DFT results

## Lu3Sb2Se (P-3m1)
r²SCAN results
theoretical density: 9.01 g/cm³
energy relative to competing phases: 13 meV atom⁻¹
cohesive energy per atom: 4.84 eV atom⁻¹
Fermi-level density of states: 0.25 per eV per atom

## TaMo4 intermetallic (I4/mmm)
r²SCAN results
theoretical density: 11.68 g/cm³
energy relative to competing phases: -2 meV atom⁻¹
cohesive energy per atom: 6.19 eV atom⁻¹
Fermi-level density of states: 0.37 per eV per atom

## tantalum telluride Ta3Te2 (I4/mmm)
r2SCAN+rVV10 results
theoretical density: 11.86 g/cm³
energy relative to competing phases: 16 meV atom⁻¹
cohesive energy per atom: 6.29 eV atom⁻¹
Fermi-level density of states: 0.45 per eV per atom

## BiAsTe3 (P21/m)
optB86b-vdW results
theoretical density: 6.76 g/cm³
energy relative to competing phases: 49 meV atom⁻¹

## InAlN2 (Pmc21)
r2SCAN+rVV10 results
theoretical density: 5.55 g/cm³
energy relative to competing phases: 36 meV atom⁻¹
cohesive energy per atom: 4.87 eV atom⁻¹

## scandium palladium germanide ScPdGe (P-62m)
r²SCAN results
theoretical density: 7.25 g/cm³
energy relative to competing phases: -59 meV atom⁻¹
cohesive energy per atom: 4.98 eV atom⁻¹
Fermi-level density of states: 0.59 per eV per atom

## strontium palladium zinc phosphide Sr2Pd7ZnP3 (I-4m2)
r²SCAN results
theoretical density: 7.88 g/cm³
energy relative to competing phases: 15 meV atom⁻¹
cohesive energy per atom: 4.19 eV atom⁻¹
Fermi-level density of states: 0.39 per eV per atom

## germanium(II) fluoride (GeF2) (P2_12_12_1)
r2SCAN+rVV10 results
theoretical density: 4.02 g/cm³
energy relative to competing phases: 21 meV atom⁻¹
cohesive energy per atom: 4.15 eV atom⁻¹
observed: density = 3.64 g/cm³ (orthorhombic, 298 K), cohesive energy = 4.19 eV per atom (heats of formation)

## La2O2(SO4) (C2/c)
r2SCAN+rVV10 results
theoretical density: 5.51 g/cm³
energy relative to competing phases: -134 meV atom⁻¹
cohesive energy per atom: 6.20 eV atom⁻¹
observed: density = 5.56 g/cm³ (directly measured density, not X-ray)

## LuCd4O(BO3)3 (Cm)
r²SCAN results
theoretical density: 6.42 g/cm³
energy relative to competing phases: 0 meV atom⁻¹
cohesive energy per atom: 5.33 eV atom⁻¹

## L10 PdZn (P4/mmm)
r²SCAN results
theoretical density: 10.25 g/cm³
energy relative to competing phases: -69 meV atom⁻¹
cohesive energy per atom: 3.38 eV atom⁻¹
Fermi-level density of states: 0.20 per eV per atom

## CuSe3Br (Pmna)
r2SCAN+rVV10 results
theoretical density: 5.08 g/cm³
energy relative to competing phases: 13 meV atom⁻¹
cohesive energy per atom: 2.92 eV atom⁻¹

## MgCr2O4 (Fd-3m)
r²SCAN results
theoretical density: 4.42 g/cm³
energy relative to competing phases: -48 meV atom⁻¹
cohesive energy per atom: 5.50 eV atom⁻¹
observed: density = 4.43 g/cm³ (spinel, calculated X-ray density)

## Sc2Pt3Ga5 intermetallic (Cmc2_1)
r²SCAN results
theoretical density: 10.09 g/cm³
energy relative to competing phases: 18 meV atom⁻¹
cohesive energy per atom: 4.83 eV atom⁻¹
Fermi-level density of states: 0.39 per eV per atom

## silver copper niobium selenide AgCu2NbSe4 (P-42m)
r2SCAN+rVV10 results
theoretical density: 5.55 g/cm³
energy relative to competing phases: -2 meV atom⁻¹
cohesive energy per atom: 4.17 eV atom⁻¹

## calcium tantalum oxide Ca3Ta6O11 (P-3m1)
r2SCAN+rVV10 results
theoretical density: 8.79 g/cm³
energy relative to competing phases: 110 meV atom⁻¹
cohesive energy per atom: 7.19 eV atom⁻¹